DFT results

Task: estimate the r2SCAN+rVV10 with HSE06 band edges result for a film of nickel disilicide (111) (Fm-3m) on AlGaAs2(112) (P-4m2) [zincblende (110)] (remark: this method failed a lab check: a barrier's change between two metals on one substrate).
Answer: E_c − E_F at the interface 0.85 eV and E_F − E_v at the interface 0.90 eV

Q: What does r2SCAN+rVV10 give for palladium(111) on Pt-terminated PtCoO2(0001) (delafossite type)?
A: The interfacial work of separation is 4.84 J/m^2, the adhesion energy W_ad (capped at twice the metal's surface energy) is 3.78 J/m^2, the contact angle is 0 ° and the interface spacing is 2.32 Å.

Q: What does r2SCAN with hybrid band edges give for Al0.5Hf0.5O1.5N0.17 in contact with gallium nitride (remark: a learned potential made the glass)?
A: The VBM of the semiconductor relative to the insulator is 0.468 eV.

Task: estimate the r²SCAN result for the CdZnTe2(110)/yttrium dodecaboride interface.
Answer: interfacial energy γ 1.62 J/m^2

Q: What does r2SCAN+rVV10 with HSE06 band edges give for the aluminum niobate (110) (C2/m)/bismuth stannate (110) (Fd-3m) heterojunction?
A: The VBM of the film relative to the substrate is -0.28 eV.

Task: estimate the a dielectric-dependent hybrid + SOC result for β-Al0.25Ga1.75O3/β-Al1.25In0.5Ga0.25O3 on β-Ga2O3(−201) (remark: this method failed a lab check: barrier for holes).
Answer: VBM of the first layer relative to the second layer -0.120 eV

Q: What does HSE06 + SOC give for the SiGe (Ge fraction 0.375)–silicon heterointerface, pseudomorphic on Ge(110)?
A: The CBM of the second layer relative to the first layer is -0.221 eV, the VBM of the first layer relative to the second layer is 0.198 eV, the calculated band gap of the first layer is 0.867 eV and the calculated band gap of the second layer is 0.845 eV.

Task: estimate the r²SCAN result for the silicon(110)/Zr5Si3 interface, with interfacial Sr.
Answer: interfacial energy γ 0.75 J/m^2

Task: estimate the HSE result for W in place of Ti at the interface of Ti5Si3(0001) on Si(111) (1.95×10¹⁴ per cm²) (remark: the contact is strongly strained; an idealized interface; the same calculation in r2SCAN failed its lab check).
Answer: ΔE (substituting for Ti in Ti5Si3 atomic layer 2, relative to the main interface site) 0.00 eV and E_rel (Ti site, Ti5Si3 interior, main interface site = 0) -0.13 eV

Task: estimate the r²SCAN result for YIr on AlN(10-10).
Answer: interfacial energy γ 1.49 J/m^2

Q: What does r2SCAN with HSE06 band edges give for the AlGaN2(0001)/MgCu2 interface (remark: this method failed its lab check)?
A: The E_c − E_F at the interface is 2.22 eV and the E_F − E_v at the interface is 1.96 eV.

Q: What does r2SCAN+rVV10 give for cerium(111) on TiSi-terminated pentatitanium trisilicide (10−11) (Mn5Si3 type)?
A: The interfacial work of separation is 2.96 J/m^2, the adhesion energy W_ad (capped at twice the metal's surface energy) is 2.87 J/m^2, the contact angle is 0 ° and the interface spacing is 1.67 Å.

Q: What does r2SCAN+rVV10 give for P4/nmm LaOF(100) on Im-3m Nb(110) (remark: an idealized interface; this method failed its lab check)?
A: The clamped-ion interfacial 1/C is -1.7 m²/F and the excess equivalent oxide thickness Δt_eq at fixed ionic positions is -0.6 Å.

Task: estimate the r2SCAN+rVV10 result for chromium(100) (Im-3m) grown on AuSn4(010) (Ccce).
Answer: interfacial work of separation 2.52 J/m^2, shortest interfacial contact distance 2.83 Å and work function difference (film minus the substrate) -0.53 eV

Task: estimate the r²SCAN result for the α-Ga2O3(0001)/platinum ditelluride interface.
Answer: interfacial energy γ 1.30 J/m^2

Task: estimate the r2SCAN+rVV10 result for cobalt aluminide (110) on calcium zirconate (001) (orthorhombic perovskite type).
Answer: interface spacing 1.49 Å

Q: What does r2SCAN+rVV10 give for lanthanum antimonide (100) (Fm-3m) grown on InGaN2(010) (Pmc21) [wurtzite (10-10)]?
A: The shortest interfacial contact distance is 2.16 Å and the interface dipole Δ is -0.48 eV.

Q: What does r2SCAN+rVV10 give for tin monoxide (001) (P4/nmm) grown on LaAsTe(100) (Pnma)?
A: The interfacial work of separation is 0.43 J/m^2, the shortest interfacial contact distance is 3.45 Å and the interface dipole Δ is 1.28 eV.

Task: estimate the r2SCAN+rVV10 with HSE06 band edges result for a film of CuAu3(111) (Pm-3m) on thorium(IV) nitride (0001) (R-3m) (remark: this method failed a lab check: a barrier's change between two metals on one substrate).
Answer: E_c − E_F at the interface 1.26 eV and E_F − E_v at the interface 0.98 eV

Q: What does r2SCAN with HSE06 band edges give for the InGaAs2(110)/platinum monobismuthide interface (remark: this method failed its lab check)?
A: The E_c − E_F at the interface is -0.02 eV and the E_F − E_v at the interface is 0.54 eV.

Task: estimate the HSE06 + SOC result for the GaAsSb (Sb fraction 0.25)–AlGaAs (Al fraction 0.125) heterointerface, pseudomorphic on GaAs(001).
Answer: CBM of the second layer relative to the first layer 0.041 eV, VBM of the first layer relative to the second layer 0.457 eV, calculated band gap of the first layer 0.941 eV and calculated band gap of the second layer 1.439 eV

Task: estimate the r2SCAN+rVV10 with HSE06 band edges result for a film of titanium diboride (10-11) (P6/mmm) on antimony selenide (100) (Pnma) (remark: this method failed a lab check: a barrier's change between two metals on one substrate).
Answer: E_c − E_F at the interface 0.47 eV and E_F − E_v at the interface 0.87 eV

Task: estimate the r2SCAN with HSE06 band edges result for YTe on N-terminated diamond(111) (remark: this method failed its lab check).
Answer: E_c − E_F at the interface 0.58 eV and E_F − E_v at the interface 4.72 eV

Q: What does r2SCAN with hybrid band edges give for amorphous Mg0.7Hf0.3O1.3 on 4H-SiC (remark: a learned potential made the glass)?
A: The VBM of the semiconductor relative to the insulator is 2.587 eV.

Q: What does r²SCAN give for the β-Ga2O3(100)/HfNi2Si2 interface?
A: The interfacial energy γ is -0.66 J/m^2.

Q: What does r2SCAN+rVV10 with HSE06 band edges give for the 2D heterostructure indium monoselenide/CdPSe3 (remark: this method failed a lab check: barrier for holes)?
A: The VBM of the bottom layer relative to the top layer is 0.223 eV.

Task: estimate the r2SCAN+rVV10 result for magnesium oxide (100) (Fm-3m) grown on Ba2ZnO3(001) (C2/c).
Answer: interfacial work of separation 0.80 J/m^2, shortest interfacial contact distance 2.00 Å and interface dipole Δ 0.76 eV

Q: What does r²SCAN give for the H-terminated diamond(110)/Nb3Os interface?
A: The interfacial energy γ is 1.93 J/m^2.

Task: estimate the r²SCAN result for NbPt2 on diamond(001).
Answer: interfacial energy γ 4.75 J/m^2

Q: What does r2SCAN+rVV10 give for lanthanum monoselenide (100) (Fm-3m) grown on copper scandium oxide (10-10) (P63/mmc) (remark: this method failed a lab check: work of separation)?
A: The interfacial work of separation is 0.92 J/m^2.

Task: estimate the r2SCAN with HSE06 band edges result for the cadmium sulfide (10-10)/platinum dialuminide interface (remark: this method failed its lab check).
Answer: E_c − E_F at the interface 0.03 eV and E_F − E_v at the interface 2.13 eV

Q: What does r2SCAN+rVV10 give for TaMoN(001) (P4/nmm) grown on BaNb7O9(001) (P4/mmm)?
A: The interfacial work of separation is 2.36 J/m^2, the shortest interfacial contact distance is 2.24 Å and the work function difference (film minus the substrate) is -0.41 eV.